Computed values

Formula & Space group & System & Theory & Remark & Result \\
\hline
Ca2 Ga1 Pt2 & #15 & V$_{\mathrm{Ca}}^{0}$, Ca-rich regime & DFT (r2SCAN) & - & E$_{f}$ 2.8 eV \\
ordered In$_{0.5}$Al$_{0.5}$O & #166 & N$_{\mathrm{i}}$ & DFT (r2SCAN) & - & relaxation volume of one N interstitial 12.5 Å^3; change in total magnetic moment of the cell on adding one N atom 0.00 μ_B \\
Ca2Sn2As3P & C2 & - & r²SCAN+rVV10 & - & heat of formation -0.6 eV atom⁻¹ \\
Ag3 Sb1 Se3 & #161 & - & r²SCAN+rVV10 & - & heat of formation -0.2 eV atom⁻¹ \\
Ge1 O6 Te2 & #14 & - & hybrid DFT (HSE06) & - & calculated E$_{g}$^dir 5.54 eV; calculated band gap including spin-orbit coupling 5.41 eV; density 5.06 g/cm³; energy above the convex hull of competing phases -13 meV atom⁻¹ \\
Au1 Cu1 Se4 Sn1 Zn1 & #82 & - & r²SCAN+rVV10 & - & density 6.55 g/cm³; energy above the convex hull of competing phases 81 meV atom⁻¹; crystal binding energy relative to isolated atoms 3.34 eV atom⁻¹ \\
Ge1 N1 Ti2(10-11) & #194 & - & DFT (r2SCAN) & - & surface energy σ 1.7 J/m2 \\
Sc2 Si4 Tc3 & #14 & - & PBEsol, harmonic & - & lowest Γ-point optical phonon frequency (PBEsol, negative if imaginary) 17 1/cm; highest zone-centre vibrational frequency in PBEsol neglecting LO–TO splitting 452 1/cm; minimum phonon wavenumber over wave vectors that double the unit cell (DFT-PBEsol, negative when imaginary) -44 1/cm; largest imaginary phonon frequency from PBEsol (shown as negative, 0 if none) -44 1/cm; maximum phonon frequency (PBEsol) 452 1/cm \\
Be2Sn2As3P & C2 & Mo on Sn's site & the study of a defect in HSE06 (with r²SCAN's lattice and size correction) & - & defect acceptor charge transition level (CTL) relative to E$_{V}$ from the HSE06 hybrid functional 1.08 eV; HSE06-calculated depth ΔE of the deepest defect level from the closer of E$_{c}$ and E$_{v}$ 0.29 eV \\
Te4 Ti1 & #124 & - & DFT (r2SCAN) & - & bulk modulus K 31 GPa \\
O6 Sn2 Ti1 & #136 & - & r²SCAN+rVV10 & - & heat of formation -2.4 eV atom⁻¹ \\
NaCa7(O2)8 & P1 & - & r²SCAN0 & the magnetic order is undecided & maximum local magnetic moment 0.31 μ_B; spontaneous magnetization 0.04 T; energy of the lowest non-ferromagnetic order relative to the ferromagnetic state 0.0 meV per magnetic atom \\
Al2 O7 Si2 & #15 & V$_{\mathrm{O}}^{0}$ & r²SCAN with the RPA's correction & - & RPA-corrected oxygen vacancy formation energy 5.97 eV \\
Al16 Hf15 Sc1 Ti16 & #164 & - & DFT (r2SCAN) & - & calculated band-gap energy 0.0 eV \\
ThAl3 & P63/mmc & (30-31) surface & DFT (r2SCAN) & - & surface energy σ 1.3 J/m2 \\
ZrMnIr & Imma & - & DFT (r2SCAN) & - & lowest antisite pair formation energy 0.75 eV \\